DFT results

aqueous conversion of [Ru(C6H5O)(H2O)5]²⁺ (octahedral, doublet, ligand bound by 1 phenolic O) to [Ru(C6H6O)(OH)(H2O)4]²⁺ (octahedral, doublet, ligand bound by 1 phenolic OH), balanced by liquid water; ligand, in any protonation state: phenolate / r2SCAN-D4/SMD//B3LYP-D4 with no outer waters (remark: not checked against measurements) / standard-state Gibbs free energy change (25 °C) 36.7 kJ/mol
α-cristobalite SiO₂(101) surface with 4.9 single silanol groups per nm², band of the bend of OH bonded to Si (mixed with the motion of the slab's own bonds; Si-O stretch of OH bonded to Si; the higher in wavenumber of 2 such; 5 modes per cell) at the reacting site before the step O-H* + MoOCl4 → O-MoOCl3* + HCl, 1.6 nm² cell / r2SCAN+rVV10 (remark: such values missed their lab check in r2SCAN+rVV10) / intensity-weighted centroid of the harmonic frequencies 965 cm⁻¹ / vibrational wavenumber in the harmonic approximation with hydrogen exchanged for deuterium 720 cm⁻¹
amorphous InGaZnO₄ quenched at 270 K/ps, O atom (bonded to 2 Ga and 1 Zn; 2.48 Å from the defect) at interstitial H (charge -1; as H on metal; nearest metals Ga at 1.7 Å, In at 2.3 Å, Ga at 2.5 Å, Ga at 2.6 Å and Zn at 3.1 Å) / HSE06 on r2SCAN geometries (remark: such values missed their lab check; a learned potential made the glass; usually not the lowest form at this charge) / ¹⁷O QCC (C_Q) 5.12 MHz
one Sb atom on substrate-free monolayer 1H-MoTe₂ with an isolated O_Te point defect in the top Te sublayer, at the transition state for passing through / r2SCAN+rVV10 / atom height above the monolayer mid-plane -1.70 Å / Bader charge of Sb 0.24 e / Hirshfeld atomic spin moment, Sb 0.00 μ_B / total spin magnetic moment 1 μ_B / d_min(Sb–Mo) 2.62 Å / d_min(Sb–Te) 2.67 Å
TiN(100), initially unterminated, after 5.6 N/nm² were exchanged for 3 F each, reaction N(surface) + 3 HF(g) → 3 F(surface) + NH3(g), 0.71 nm² cell / r2SCAN+rVV10 (remark: not checked against measurements; a rebuilt layer, which a real surface needn't reach) / mean reaction energy between zero coverage and this coverage -3.83 eV / coverage-averaged reaction energy, 2.8 nm⁻² → this coverage -4.19 eV
4H-CSi, copper atom occupying a silicon lattice site, 4H polytype, charge +1, spin 1, on the hexagonal site of Si, about C1 symmetry, nucleus: Si with 4 C at 1.88 to 1.89 Å, 1.88 Å from the atom with the most spin / hybrid DFT (HSE06) / N↑ − N↓ in the atom's Voronoi cell 0.006 electrons / integrated s spin density inside the atomic PAW sphere -0.002 electrons / spin-up minus spin-down p occupation in the atom's PAW sphere -0.005 electrons / d-orbital spin population in the atom's PAW sphere 0.008 electrons
noncentrosymmetric orthorhombic Pca2₁ polymorph of ZrO₂, (111) film at +3% biaxial strain, single domain, axis 1 the long one and 3 along the polarization as counted from fluorite / DFT (PBEsol) (remark: not checked against measurements) / piezoelectric modulus d33,f of a laterally clamped film along the surface normal 1.23 pm/V
bond-breaking step that turns adsorbed AlHBr into adsorbed AlBr plus hydrogen adatom on Al/Sc-terminated Al₃Sc(111) / rev-vdW-DF2 / Al-H bond length in the transition state (breaking bond) 2.28 Å / magnitude of the TS imaginary frequency with the slab atoms held fixed 479 cm⁻¹ / net adsorbate charge at the transition state from Bader analysis -0.91 e / zero-point energy contribution to the forward activation barrier -0.06 eV
reaction Ni(tmeda)* → Ni(CH3N(CH3)CH2CHN(CH3)CH3)* + H* on Ni-terminated δ-Ni2Si(100) (axes b < a < c), tmeda: tetramethylethylenediamine / harmonic transition-state theory on RPBE//rev-vdW-DF2 (remark: the barrier may be too low, as DFT didn't follow the whole path) / log10(k1/s⁻¹), forward step, T = 200 °C 2.2 / log10(k1/s⁻¹), forward step, T = 300 °C 4.1 / log10(k1/s⁻¹), forward step, T = 400 °C 5.4 / lg(k_rev/s⁻¹) at 300 °C, site-normalised, unit coverages 6.0
subsurface interstitial O under the Al-terminated γ-TiAl(110) surface, indices of the four-atom cell, the most weakly bound atom of an adsorbed layer of 4.4 O atoms/nm² (3 per cell), with the others left on the surface, most stable site 2.15 to 5 Å deep / BEEF-vdW on rescaled rev-vdW-DF2 geometries (remark: the same calculation in rev-vdW-DF2 missed its lab check on pure metals) / energy relative to the O adatom 0.85 eV
a-In–Ga–Zn–O with cation ratio In:Ga:Zn = 4:2:3, O atom (bonded to 4 In; 3.86 Å from the defect) at an O vacancy (charge +2; the missing O was bonded to 1 In, 2 Ga and 1 Zn; nearest metals In at 2.2 Å, Ga at 2.2 Å, Ga at 2.4 Å, Zn at 3.1 Å and Ga at 3.2 Å) / LAK on r2SCAN geometries (remark: such values missed their lab check; a learned potential made the glass; the structure isn't a minimum in HSE06) / ¹⁷O QCC (C_Q) 1.84 MHz
cubic O₃Y₂, carbon atom occupying an oxygen lattice site / hybrid DFT (HSE06) (remark: a further charge may be stable) / most positive stable charge 4 e / lowest stable charge state q -2 e
amorphous indium-zinc oxide (2:1 In:Zn), In atom (neighbours O at 2.09, 2.11, 2.13 and 2.58 Å; H at 1.88 Å; nearest metal In at 3.37 Å; 1.88 Å from the defect) at an O vacancy holding one H (charge +1; as H on metal; the missing O was bonded to 3 In; nearest metals In at 2.0 Å, In at 2.1 Å, In at 2.8 Å, In at 3.3 Å and In at 3.7 Å) / HSE06 ΔSCF on r2SCAN geometries (remark: not checked against measurements; a learned potential made the glass; without the cell's charged background, about 0.2 eV higher per unit of positive charge) / core-electron binding energy shift ΔCEBE of In 3d from the In mean in the defect-free film 0.60 eV
gaseous Ru(OH)2, name: dihydroxoruthenium / ωB97M-V//ωB97X-D3(BJ) (remark: not checked against measurements) / ionization energy without geometry relaxation 9.08 eV / vertical EA 1.39 eV / EA_ad 1.57 eV / VDE (anion) 1.69 eV
amorphous gallium-zinc oxide (1:2 Ga:Zn), O atom (of a hydroxyl; neighbours Zn at 2.02 Å (which has 4 O), Zn at 2.05 Å (5 O); H at 0.971 Å; 0.97 Å from the defect) at an O vacancy holding two H (charge +2; as one H on metal and a hydroxyl; the missing O was bonded to 1 Ga and 3 Zn; nearest metals Ga at 1.9 Å, Zn at 1.9 Å, Zn at 2.1 Å, Zn at 2.8 Å and Zn at 3.3 Å) / HSE06 ΔSCF on r2SCAN geometries (remark: a learned potential made the glass; without the cell's charged background, about 0.2 eV higher per unit of positive charge) / core-electron binding energy shift ΔCEBE of O 1s from the O mean in the defect-free film 0.81 eV
single Ga atom on free-standing graphene with an O-doped divacancy (4 rim C atoms replaced by O) / HSE06+rVV10 on r2SCAN+rVV10 geometries (remark: not checked against measurements) / out-of-plane migration barrier through the layer from the landing site 1.81 eV